First-principles data

- HfPdAl2 [P4/mmm]: HSE06 (remark: without LO-TO splitting) highest zone-center phonon frequency 325 cm⁻¹
- Ta5Pt2 [I4/mmm]: GGA-PBEsol bulk modulus 230 GPa